DFT results

DFT (r2SCAN) run on monoclinic Cu₂O(SeO₃) (copper oxyselenite) in P2₁/c finished: electrons per atom (filled shells, Cu 3d) = 9.2, band centre from the valence band top (filled shells, Cu 3d) = -2.28 eV, electrons per atom (filled shells, Se 4p) = 2.1, band centre from the valence band top (filled shells, Se 4p) = -5.76 eV, electrons per atom (filled shells, O 2p) = 4.9, band centre from the valence band top (filled shells, O 2p) = -3.93 eV
DFT (r2SCAN) run on hexagonal Zr₃IrPtAuZn₃ in P6̄ finished: electrons per atom (filled shells, Au 5d) = 9.6, band centre from the Fermi level (filled shells, Au 5d) = -5.28 eV, electrons per atom (filled shells, Zn 3d) = 9.9, band centre from the Fermi level (filled shells, Zn 3d) = -7.34 eV
DFT (r2SCAN) run on tetragonal Hf₂Ni₂Rh₄B in I4/mmm finished: electrons per atom (filled shells, B 2p) = 2.5, band centre from the Fermi level (filled shells, B 2p) = -4.95 eV
DFT (r2SCAN) run on monoclinic Zr₂Ti₄Zn₃C₃ in C2/c finished: electrons per atom (filled shells, C 2p) = 3.3, band centre from the Fermi level (filled shells, C 2p) = -3.35 eV
DFT (r2SCAN) run on orthorhombic Sc₅Sb₂As₂ in Cmce finished: electrons per atom (filled shells, Sc 3d) = 1.9, band centre from the Fermi level (filled shells, Sc 3d) = -2.33 eV, electrons per atom (filled shells, Sb 5s) = 1.6, band centre from the Fermi level (filled shells, Sb 5s) = -9.92 eV, electrons per atom (filled shells, Sb 5p) = 4.0, band centre from the Fermi level (filled shells, Sb 5p) = -3.06 eV
DFT (r2SCAN) run on Ag6ZrF12 in R-3 finished: electrons per atom (filled shells, Ag 4d) = 9.7, band centre from the Fermi level (filled shells, Ag 4d) = -1.68 eV, electrons per atom (filled shells, Zr 4d) = 1.5, band centre from the Fermi level (filled shells, Zr 4d) = -5.60 eV, electrons per atom (filled shells, F 2p) = 5.6, band centre from the Fermi level (filled shells, F 2p) = -4.37 eV
DFT (r2SCAN) run on tetragonal SrFeNiAs₂ in I4̄m2 finished: electrons per atom (filled shells, As 4p) = 4.2, band centre from the Fermi level (filled shells, As 4p) = -3.71 eV
DFT (r2SCAN) run on monoclinic Hf₂Ti₃TaN₆ in C2/m finished: electrons per atom (filled shells, N 2p) = 4.2, band centre from the Fermi level (filled shells, N 2p) = -5.86 eV
DFT (r2SCAN) run on tetragonal Nb₈Mo in I4/mmm finished: electrons per atom (filled shells, Nb 4d) = 4.2, band centre from the Fermi level (filled shells, Nb 4d) = -1.70 eV, electrons per atom (filled shells, Mo 4d) = 5.3, band centre from the Fermi level (filled shells, Mo 4d) = -1.91 eV
DFT (r2SCAN) run on hexagonal SrLaPt₂P₂ in P6₃/mmc finished: electrons per atom (filled shells, La 5d) = 2.0, band centre from the Fermi level (filled shells, La 5d) = -3.22 eV, electrons per atom (filled shells, La 4f) = 0.2, band centre from the Fermi level (filled shells, La 4f) = -2.09 eV, electrons per atom (filled shells, Pt 5d) = 9.1, band centre from the Fermi level (filled shells, Pt 5d) = -3.53 eV
DFT (r2SCAN) run on orthorhombic YNi₅B₂ in Immm finished: electrons per atom (filled shells, Y 4d) = 2.2, band centre from the Fermi level (filled shells, Y 4d) = -3.08 eV, electrons per atom (filled shells, Ni 3d) = 8.8, band centre from the Fermi level (filled shells, Ni 3d) = -2.24 eV, electrons per atom (filled shells, B 2p) = 2.7, band centre from the Fermi level (filled shells, B 2p) = -4.17 eV
DFT (r2SCAN) run on full-Heusler Rh₂MnSb in Fm3̄m finished: electrons per atom (filled shells, Rh 4d) = 8.5, band centre from the Fermi level (filled shells, Rh 4d) = -3.28 eV, electrons per atom (filled shells, Mn 3d) = 5.5, band centre from the Fermi level (filled shells, Mn 3d) = -3.47 eV, electrons per atom (filled shells, Sb 5s) = 1.5, band centre from the Fermi level (filled shells, Sb 5s) = -11.40 eV
r²SCAN+U run on tetragonal Mg₃₀CoSnO₃₂ in P4/mmm finished: electrons per atom (filled shells, Co 3d) = 7.2, band centre from the valence band top (filled shells, Co 3d) = -4.55 eV, electrons per atom (filled shells, Sn 5s) = 1.7, band centre from the valence band top (filled shells, Sn 5s) = -4.84 eV, electrons per atom (filled shells, Sn 5p) = 1.1, band centre from the valence band top (filled shells, Sn 5p) = -6.83 eV
DFT (r2SCAN) run on rhombohedral Rb₅InPb₈ in R3̄m finished: electrons per atom (filled shells, Pb 6s) = 1.7, band centre from the valence band top (filled shells, Pb 6s) = -8.26 eV, electrons per atom (filled shells, Pb 6p) = 2.6, band centre from the valence band top (filled shells, Pb 6p) = -1.89 eV
DFT (r2SCAN) run on orthorhombic CsOsTaO₆ in Imma finished: electrons per atom (filled shells, O 2p) = 4.9, band centre from the Fermi level (filled shells, O 2p) = -3.97 eV
DFT (r2SCAN) run on tetragonal Ti₅TaSn₂ in I4/mmm finished: electrons per atom (filled shells, Sn 5p) = 3.1, band centre from the Fermi level (filled shells, Sn 5p) = -3.10 eV
r²SCAN+U run on tetragonal InPuSnCl₆ in P4₂nm finished: electrons per atom (filled shells, Sn 5s) = 1.9, band centre from the valence band top (filled shells, Sn 5s) = -5.20 eV, electrons per atom (filled shells, Sn 5p) = 1.2, electrons per atom (filled shells, Cl 3p) = 5.4, band centre from the valence band top (filled shells, Cl 3p) = -3.09 eV
r²SCAN+rVV10 run on FrAuPuSe3 in Cmcm finished: electrons per atom (filled shells, Au 5d) = 9.5, band centre from the valence band top (filled shells, Au 5d) = -3.81 eV, electrons per atom (filled shells, Pu 6d) = 2.4, electrons per atom (filled shells, Pu 5f) = 5.2, band centre from the valence band top (filled shells, Pu 5f) = -1.41 eV, electrons per atom (filled shells, Se 4p) = 4.5
r²SCAN+rVV10 run on monoclinic C₁₀H₁₄Cu₂I₂N₄Se₂ in P2₁/c finished: electrons per atom (filled shells, Cu 3d) = 9.8, band centre from the valence band top (filled shells, Cu 3d) = -1.21 eV, electrons per atom (filled shells, C 2p) = 2.6, band centre from the valence band top (filled shells, C 2p) = -6.80 eV, electrons per atom (filled shells, N 2p) = 2.6, band centre from the valence band top (filled shells, N 2p) = -6.89 eV
DFT (r2SCAN) run on hexagonal ScRhZn in P6̄2m finished: electrons per atom (filled shells, Sc 3d) = 1.9, band centre from the Fermi level (filled shells, Sc 3d) = -2.32 eV, electrons per atom (filled shells, Rh 4d) = 8.6, band centre from the Fermi level (filled shells, Rh 4d) = -2.65 eV, electrons per atom (filled shells, Zn 3d) = 10, band centre from the Fermi level (filled shells, Zn 3d) = -7.41 eV
DFT (r2SCAN) run on Aurivillius Bi₂NbO₅F in Pca2₁ finished: electrons per atom (filled shells, Bi 6s) = 1.8, band centre from the valence band top (filled shells, Bi 6s) = -8.41 eV, electrons per atom (filled shells, Bi 6p) = 1.3, band centre from the valence band top (filled shells, Bi 6p) = -3.80 eV, electrons per atom (filled shells, Nb 4d) = 2.5, band centre from the valence band top (filled shells, Nb 4d) = -3.81 eV
r²SCAN+U run on Rb3Ce(AsO4)2 in P-3m1 finished: electrons per atom (filled shells, Rb 4p) = 6.0, band centre from the valence band top (filled shells, Rb 4p) = -11.33 eV, electrons per atom (filled shells, Ce 5d) = 1.2, band centre from the valence band top (filled shells, Ce 5d) = -5.53 eV, electrons per atom (filled shells, Ce 4f) = 1.2, band centre from the valence band top (filled shells, Ce 4f) = -0.35 eV
DFT (r2SCAN) run on orthorhombic Zr₁₂In₃Bi in Pmmm finished: electrons per atom (filled shells, Bi 6s) = 1.6, band centre from the Fermi level (filled shells, Bi 6s) = -11.91 eV, electrons per atom (filled shells, Bi 6p) = 3.6, band centre from the Fermi level (filled shells, Bi 6p) = -3.78 eV
DFT (r2SCAN) run on tetragonal PaPdPN in P4/nmm finished: electrons per atom (filled shells, Pa 6d) = 2.2, band centre from the Fermi level (filled shells, Pa 6d) = -4.25 eV, electrons per atom (filled shells, Pa 5f) = 1.6, band centre from the Fermi level (filled shells, Pa 5f) = -2.17 eV, electrons per atom (filled shells, Pd 4d) = 9.2, band centre from the Fermi level (filled shells, Pd 4d) = -3.76 eV
DFT (r2SCAN) run on FeNiGe in P63/mmc finished: electrons per atom (filled shells, Ge 4p) = 3.3, band centre from the Fermi level (filled shells, Ge 4p) = -4.60 eV
DFT (r2SCAN) run on MgInGa in P-62m finished: electrons per atom (filled shells, Ga 4p) = 2.7, band centre from the Fermi level (filled shells, Ga 4p) = -2.78 eV
DFT (r2SCAN) run on tetragonal La₅ZnGa₄ in P4/mmm finished: electrons per atom (filled shells, Ga 4s) = 1.2, band centre from the Fermi level (filled shells, Ga 4s) = -5.84 eV, electrons per atom (filled shells, Ga 4p) = 1.9, band centre from the Fermi level (filled shells, Ga 4p) = -1.37 eV
DFT (r2SCAN) run on LaY2Si6 in P6/mmm finished: electrons per atom (filled shells, Si 3p) = 2.8, band centre from the Fermi level (filled shells, Si 3p) = -4.22 eV
DFT (r2SCAN) run on monoclinic Ba₃Ca₂Ge₂N₆ in C2/c finished: electrons per atom (filled shells, N 2p) = 4.6, band centre from the valence band top (filled shells, N 2p) = -1.59 eV
DFT (r2SCAN) run on cubic YCd₃ in Fm3̄m finished: electrons per atom (filled shells, Y 4d) = 3.0, band centre from the Fermi level (filled shells, Y 4d) = -2.12 eV, electrons per atom (filled shells, Cd 4d) = 9.9, band centre from the Fermi level (filled shells, Cd 4d) = -9.45 eV
DFT (r2SCAN) run on hexagonal Ni₂Be₄Si in P6₃mc finished: electrons per atom (filled shells, Ni 3d) = 8.8, band centre from the Fermi level (filled shells, Ni 3d) = -3.16 eV, electrons per atom (filled shells, Si 3p) = 2.6, band centre from the Fermi level (filled shells, Si 3p) = -5.73 eV
DFT (r2SCAN) run on tetragonal Ag₂Sn in I4/mmm finished: electrons per atom (filled shells, Ag 4d) = 9.8, band centre from the Fermi level (filled shells, Ag 4d) = -5.21 eV, electrons per atom (filled shells, Sn 5s) = 1.7, band centre from the Fermi level (filled shells, Sn 5s) = -7.29 eV, electrons per atom (filled shells, Sn 5p) = 3.0, band centre from the Fermi level (filled shells, Sn 5p) = -3.41 eV